When β-NaFeO2-type zinc germanium nitride(010) surface (16.0 Å thick film) is calculated with PBEsol, the electron affinity is 4.38 eV.
We ran PBE+D3(BJ) on an atomically thin sheet of Cd1 Cl4 Zn1 in C2/m, monoclinic (2 monolayers) and found that its electron affinity is 3.88 eV.
We ran PBE on H1 In1 O2(100) surface in Pmn21, orthorhombic (13.3 Å thick film) and found that its electron affinity is 4.90 eV.
We ran PBEsol on alpha-quartz germanium dioxide(0001) surface (9.6 Å thick film) and found that its electron affinity is 5.06 eV.
We ran PBE0@PBE on Ge3 Si2 Sn1(100) surface in I-4m2, tetragonal (hydrogen-terminated film, 4.0 Å thick) and found that its electron affinity is 2.56 eV.
We ran BLYP on tetragonal lanthanum oxychloride(100) surface (12.4 Å thick film) and found that its electron affinity is 1.21 eV.
When an atomically thin sheet of Mo1 S1 Te1 in P-3m1, trigonal (3 monolayers) is calculated with PBE+D3(BJ) (remark: doubtful), the electron affinity is 3.54 eV.
We ran LDA on Ge1 O4 Si1(100) surface in P21, monoclinic (4.3 Å thick film) and found that its electron affinity is 4.40 eV.
When an atomically thin sheet of S3 Sc4 Se3 is calculated with r²SCAN, the electron affinity is 5.02 eV.
When Ge1 Si1 Sn2(11-20) surface in R3m, rhombohedral (hydrogen-terminated film, 6.5 Å thick) is calculated with PBE, the electron affinity is 3.63 eV.
Experiment gives AlN (P63mc) an electron affinity of 1.9 eV. When the (10-10) surface of wurtzite AlN in P63mc (10.8 Å film) is calculated with PBE, the electron affinity is 3.01 eV.
When Cd1 Hg2 S3(11-20) surface in P3m1, trigonal (6.3 Å thick film) is calculated with LDA, the electron affinity is 4.91 eV.
We ran HSE06@PBE on the (11-20) surface of GaAlN2 in P3m1 (9.5 Å film) and found that its electron affinity is 3.23 eV.
When the (11-20) surface of LaAlH6 in R-3m (12.9 Å film) is calculated with PBEsol, the electron affinity is 3.18 eV.
When the neutral tin vacancy (V_Sn) in a sheet of Se4 Sn1 Zr1 (36-atom host supercell) is calculated with PW91, the electron affinity is 5.77 eV.
When sodium telluride(111) surface in Fm-3m, cubic (8.4 Å thick film) is calculated with rSCAN, the electron affinity is 1.72 eV.